{"compound": "Pb₂CdSeTe₂", "space_group": "P3̄m1", "method": "AM05", "calculated energy of the lowest unoccupied state relative to the highest occupied state [eV]": 0.139}
{"compound": "MgHg₂ZnSe₄", "space_group": "I4̄2m", "method": "PBEsol", "remark": "doubtful: the gap is so narrow that the bands may be inverted", "hole effective mass (harmonic mean over directions) [mₑ]": 0.082}
{"compound": "Ti₄TaRu", "space_group": "C2/m", "system": "(010) face, 8.9-Å-thick slab", "method": "HSE06", "average DOS within approximately ±0.2 eV of the Fermi level [states/eV per atom]": 0.746}
{"compound": "Fe₅Ge", "space_group": "P3̄m1", "system": "(112̄0) face, 8.0-Å-thick slab", "method": "SevenNet-0 (machine-learned potential)", "E_surf [J m-2]": 1.53}
{"compound": "InAl₄As₃Sb₂", "space_group": "Imm2", "system": "(010) face, 4.2-Å-thick slab", "method": "r2SCAN", "electron affinity [eV]": 3.60}
{"compound": "Zr₄NbCN₄", "space_group": "Cm", "method": "PBEsol", "average DOS within approximately ±0.4 eV of the Fermi level [states/eV per atom]": 0.347}
{"compound": "Hf₃RuCu₂", "space_group": "P4/mmm", "method": "PBEsol", "heat of formation [eV atom⁻¹]": -0.32}
{"compound": "Ta2TiPt2Se10", "space_group": "Cm", "method": "r2SCAN+D3(BJ)", "V/N [Å³/atom]": 22.0}
{"compound": "Cs₂SrZn₂S₄", "space_group": "C2/m", "system": "(010) face, 6.1-Å-thick slab", "method": "r2SCAN", "E_surf [J m-2]": 0.56}
{"compound": "IrRhZnAl", "space_group": "P4̄3m", "method": "MACE-MPA-0 (machine-learned potential)", "heat of formation [eV atom⁻¹]": -0.69}
{"compound": "Ni₃AuO", "space_group": "Pm3̄m", "method": "PBEsol", "average DOS within approximately ±0.4 eV of the Fermi level [states/eV per atom]": 1.372}
{"compound": "Hf₂PSe₂", "space_group": "R3̄m", "system": "nanosheet, thickness of 3 layers", "method": "OFR2", "remark": "doubtful", "E_vac − EF [eV]": 5.05}